Simulation summary

1. ClCrP (P-6m2, No. 187): DFT-LDA volume 18.8 Å³/atom
2. CdSnSb2 (I-42d): DFT-LDA volume 33.2 Å³/atom